When HfZr₅N₆O₃ (space group Cm, no. 8) is calculated with PBEsol (remark: doubtful), the ΔHf is -2.2 eV/atom. We ran PW91 on a (110)-oriented rock salt lead telluride surface (space group Fm3̄m, no. 225) (18.6 Å slab) (remark: doubtful: it includes the strain energy of another functional's geometry) and found that its surface energy σ is 0.3 J m⁻². When a (100)-oriented surface of sodium orthovanadate (Na₃VO₄) (space group I4̄2m, no. 121) (12.5 Å slab) is calculated with HSE06, the computed energy gap is 3.9 eV. We ran PBE+D3(BJ) on WSSe (space group P-3m1) and found that its directionally averaged hole effective mass (harmonic mean) is 0.754 m₀. We ran r2SCAN on La₃TeS₂ (space group I4/mmm, no. 139) and found that its mean atomic volume is 29 Å^3/atom. We ran PET-OMat-S (machine-learned potential) on the Br_Se defect (next to 3 Ge) in GeSb₂Se₄ (space group R3m, no. 160) (1-in-16 replacement) (remark: doubtful: it includes the strain energy of another functional's geometry) and found that its substitution energy E_sub is -0.4 eV. When a (010)-oriented TiWSi₄ surface (space group Amm2, no. 38) (5.0 Å slab) is calculated with RPBE, the electronic DOS in a window of about ±0.2 eV centered on the Fermi energy is 0.548 states/eV per atom. When NbWCN (space group Pmm2, no. 25) is calculated with SCAN, the electronic DOS in a window of about ±0.4 eV centered on the Fermi energy is 0.112 states/eV per atom. When the Mo_In defect (site 2 of 2) in bixbyite indium(III) oxide (1-in-16 replacement) is calculated with PBEsol, the a is 10.17 Å, the ⟨d⟩ from the doped site to its 6 NNs is 2.058 Å and the relative variation of the volume per atom is -0.071 %. When trigonal lithium niobate is calculated with HSE06, the computed energy gap is 4.9 eV. When LiNbO3 (R3c) is measured, the band gap is 4.0 eV (approximate value). When a (001)-oriented ZnBi surface (space group Pbca, no. 61) (12.7 Å slab) is calculated with PBE (remark: doubtful), the E_vac − EF is 4.0 eV. We ran r2SCAN on a (100)-oriented CaMnBi₂ surface (space group P4/nmm, no. 129) (9.1 Å slab) (remark: not the ground state) and found that its E_vac − EF is 3.8 eV.